Calculations on Ga on Si's site next to interstitial C in diamond cubic Si (space group Fd-3m) (charge 0, C2v symmetry, local vibrational mode: the highest of 2) with r2SCAN yield an isotope shift of the harmonic wavenumber (¹³C in place of ¹²C at the defect's C) of -30.6 cm-1.

With r2SCAN, we obtain for interstitial H in C (space group Fd-3m) (charge +1, C1 but nearly C2 symmetry, local vibrational mode: the highest of 2, an asymmetric C-H-C stretch) (remark: rough, as the stretch pulls hard on its neighbours) an isotope shift of the harmonic wavenumber (D in place of the defect's H) of -866.8 cm-1 and a harmonic H/D wavenumber ratio (D in place of the defect's H) of 1.391.

With r2SCAN, we obtain for Be on Si's site next to interstitial O in 4H-SiC (space group P63mc) (4H polytype, charge -2, Cs symmetry, local vibrational mode: the 4th highest of 5, mostly of atoms other than the defect's O and Be, in a phonon gap) (remark: its lab check passed, but had no case like this) an isotope shift of the harmonic wavenumber (¹³C in place of ¹²C at a C 1.87 Å from the defect's Be) of -13.7 cm-1.

Calculations on Al on Hf's site next to interstitial H in HfO2 (space group Pca21) (charge -2, C1 symmetry, local vibrational mode: the highest of 3) with r2SCAN yield an isotope shift of the harmonic wavenumber (D in place of the defect's H) of -446.8 cm-1 and a harmonic H/D wavenumber ratio (D in place of the defect's H) of 1.398.

Calculations on a pair made of hydrogen in an interstitial position and a boron monovacancy (H_i–V_B) in h-boron nitride (at the measured lattice, charge 0, Cs symmetry, local vibrational mode: the only one, mainly a stretch of N-H) with r2SCAN yield an isotope shift of the harmonic wavenumber (D in place of the defect's H) of -889.2 cm-1, a harmonic H/D wavenumber ratio (D in place of the defect's H) of 1.365 and an isotope shift of the harmonic wavenumber (¹⁵N in place of ¹⁴N at an N 1.02 Å from the defect's H) of -7.5 cm-1.

With r2SCAN, we obtain for a pair made of copper in an interstitial position and substitutional boron on the silicon site (Cu_i–B_Si) in α-quartz silica (charge 0, C1 symmetry, local vibrational mode: the 2nd highest of 4, in a phonon gap) (remark: its lab check passed, but had no case like this) an isotope shift of the harmonic wavenumber (¹⁰B in place of ¹¹B at the defect's B) of 17.1 cm-1.

Calculations on interstitial H next to interstitial H in 2H-WS2 (space group P63/mmc) (2H polytype, at the measured lattice, charge 0, C2h symmetry, local vibrational mode: the 3rd highest of 5, mainly a rattling of the whole H2 molecule) with r2SCAN yield an isotope shift of the harmonic wavenumber (D in place of H at both of the defect's H) of -161.8 cm-1 and a harmonic H/D wavenumber ratio (D in place of H at both of the defect's H) of 1.321.

With r2SCAN, we obtain for a pair made of a nitrogen monovacancy and substitutional carbon on the nitrogen site (V_N–C_N) in β-silicon nitride (charge +2, C1 but nearly Cs symmetry, local vibrational mode: the only one, mainly a stretch of Si-C) (remark: the structure may be metastable in r2SCAN) an isotope shift of the harmonic wavenumber (¹³C in place of ¹²C at the defect's C) of -33.0 cm-1 and an isotope shift of the harmonic wavenumber (³⁰Si in place of ²⁸Si at a Si 1.68 Å from the defect's C) of -7.5 cm-1.

With r2SCAN, we obtain for a pair made of substitutional germanium on the aluminum site and substitutional carbon on the oxygen site (Ge_Al–C_O) in α-alumina (space group R-3c, #167) (charge -1, C1 symmetry, local vibrational mode: the highest of 2) (remark: its lab check passed, but had no case like this) an isotope shift of the harmonic wavenumber (¹³C in place of ¹²C at the defect's C) of -37.1 cm-1.

With r2SCAN, we obtain for a pair made of hydrogen in an interstitial position and substitutional silicon on the zirconium site (H_i–Si_Zr) in monoclinic zirconia (charge -1, C1 symmetry, local vibrational mode: the 6th highest of 6, mainly a stretch of O-Si) (remark: its lab check passed, but had no case like this; may lie within the host's longitudinal optical band) an isotope shift of the harmonic wavenumber (³⁰Si in place of ²⁸Si at the defect's Si) of -8.6 cm-1 and an isotope shift of the harmonic wavenumber (¹⁸O in place of ¹⁶O at an O 1.66 Å from the defect's Si) of -26.2 cm-1.

With r2SCAN, we obtain for a pair made of hydrogen in an interstitial position and substitutional magnesium on the zinc site (H_i–Mg_Zn) in B4 zinc oxide (charge +1, Cs symmetry, local vibrational mode: the highest of 7 found about its light atoms, mainly a stretch of O-H) an isotope shift of the harmonic wavenumber (D in place of the defect's H) of -1007.1 cm-1, a harmonic H/D wavenumber ratio (D in place of the defect's H) of 1.375 and an isotope shift of the harmonic wavenumber (¹⁸O in place of ¹⁶O at an O 0.97 Å from the defect's H) of -11.6 cm-1.

With r2SCAN, we obtain for a pair made of hydrogen in an interstitial position and substitutional lithium on the gallium site (H_i–Li_Ga) in alpha-gallium nitride (charge -1, C3v symmetry, local vibrational mode: the 2nd highest of 6, a bend or wag of H across its bond to N, 2-fold degenerate) an isotope shift of the harmonic wavenumber (⁶Li in place of ⁷Li at the defect's Li) of 4.3 cm-1.

Calculations on a pair made of hydrogen in an interstitial position and substitutional beryllium on the indium site (H_i–Be_In) in ZB indium phosphide (charge 0, C3v symmetry, local vibrational mode: the 7th highest of 7 found about its light atoms, mostly of atoms other than the defect's H and Be, in a phonon gap) with r2SCAN (remark: its lab check passed, but had no case like this; further local modes may be missing) yield an isotope shift of the harmonic wavenumber (D in place of the defect's H) of -2.3 cm-1 and a harmonic H/D wavenumber ratio (D in place of the defect's H) of 1.011.

Calculations on a pair made of substitutional carbon on the oxygen site and substitutional carbon on the oxygen site (C_O–C_O) in bixbyite indium oxide (space group Ia-3, #206) (charge +4, C1 symmetry, local vibrational mode: the 6th highest of 6 found about its light atoms) with r2SCAN (remark: its lab check passed, but had no case like this; further local modes may be missing) yield an isotope shift of the harmonic wavenumber (¹³C in place of ¹²C at both of the defect's C) of -7.6 cm-1.

Calculations on a pair made of hydrogen in an interstitial position and substitutional carbon on the arsenic site (H_i–C_As) in cubic gallium arsenide (charge 0, C3v symmetry, local vibrational mode: the 2nd highest of 4, a bend or wag of H across its bond to C, 2-fold degenerate) with r2SCAN yield an isotope shift of the harmonic wavenumber (¹³C in place of ¹²C at the defect's C) of -5.4 cm-1.

With r2SCAN, we obtain for a pair made of hydrogen in an interstitial position and substitutional fluorine on the oxygen site (H_i–F_O) in anatase (titanium dioxide) (charge +2, C1 but nearly Cs symmetry, local vibrational mode: the 2nd highest of 2, a bend or wag of H across its bond to O) (remark: the defect's name may not fit its relaxed structure) an isotope shift of the harmonic wavenumber (¹⁸O in place of ¹⁶O at an O 0.98 Å from the defect's H) of -2.6 cm-1.

With r2SCAN, we obtain for F on O's site next to interstitial H in ZrSiO4 (space group I41/amd) (charge -1, C1 symmetry, local vibrational mode: the 2nd highest of 4, a bend or wag of H across its bond to Si) (remark: a nearby empty level may soften the modes too much) an isotope shift of the harmonic wavenumber (¹⁸O in place of ¹⁶O at a nearby O) of -1.5 cm-1.

Calculations on a pair made of hydrogen in an interstitial position and substitutional oxygen on the fluorine site (H_i–O_F) in calcium fluoride (space group Fm-3m, #225) (charge 0, C3v symmetry, local vibrational mode: the 2nd highest of 2, a bend or wag of H across its bond to O, 2-fold degenerate) with r2SCAN yield an isotope shift of the harmonic wavenumber (D in place of the defect's H) of -220.4 cm-1 and a harmonic H/D wavenumber ratio (D in place of the defect's H) of 1.378.

With r2SCAN, we obtain for Si on Ge's site next to interstitial H in diamond-cubic Ge (space group Fd-3m) (at the measured lattice, charge +1, C3v symmetry, local vibrational mode: the 3rd highest of 4, a bend or wag of H across its bonds to Si and Ge, 2-fold degenerate) an isotope shift of the harmonic wavenumber (³⁰Si in place of ²⁸Si at the defect's Si) of -0.8 cm-1.

Calculations on a pair made of hydrogen in an interstitial position and substitutional carbon on the oxygen site (H_i–C_O) in HZO (space group Pc, #7) (polar orthorhombic phase, Hf and Zr in alternate (001) planes, charge -3, at a 4-fold site of O, C1 symmetry, local vibrational mode: the highest of 4) with r2SCAN (remark: the structure may be metastable in r2SCAN) yield an isotope shift of the harmonic wavenumber (D in place of the defect's H) of -431.7 cm-1 and a harmonic H/D wavenumber ratio (D in place of the defect's H) of 1.398.

With r2SCAN, we obtain for a pair made of substitutional chlorine on the sulfur site and substitutional carbon on the sulfur site (Cl_S–C_S) in 2H-molybdenum disulfide (space group P63/mmc, #194) (2H polytype, at the measured lattice, charge -1, C3v symmetry, local vibrational mode: the 2nd highest of 2) an isotope shift of the harmonic wavenumber (¹³C in place of ¹²C at the defect's C) of -21.0 cm-1.

Calculations on a pair made of substitutional silicon on the gallium site and substitutional magnesium on the zinc site (Si_Ga–Mg_Zn) in IGZO (space group P2/m, #10) (Ga and Zn ordered in rows, charge +1, C1 symmetry, local vibrational mode: the 3rd highest of 4, mostly of atoms other than the defect's Si) with r2SCAN (remark: its lab check passed, but had no case like this) yield an isotope shift of the harmonic wavenumber (³⁰Si in place of ²⁸Si at the defect's Si) of -2.2 cm-1.

Calculations on Si on Ga's site next to interstitial H in CuAu-I ordered InGaAs2 (space group P-4m2) (In and Ga in alternate (001) planes (the real alloy is mostly random), charge 0, Cs symmetry, local vibrational mode: the 2nd highest of 5, a bend or wag of H across its bond to Si) with r2SCAN yield an isotope shift of the harmonic wavenumber (D in place of the defect's H) of -259.3 cm-1 and a harmonic H/D wavenumber ratio (D in place of the defect's H) of 1.407.

Calculations on a pair made of substitutional nitrogen on the oxygen site and substitutional nitrogen on the oxygen site (N_O–N_O) in cuprous oxide (space group Pn-3m, #224) (charge -1, D2d symmetry, local vibrational mode: the 2nd highest of 3, 2-fold degenerate) with r2SCAN (remark: its lab check passed, but had no case like this; a nearby empty level may soften the modes too much) yield an isotope shift of the harmonic wavenumber (¹⁵N in place of ¹⁴N at both of the defect's N) of -17.8 cm-1.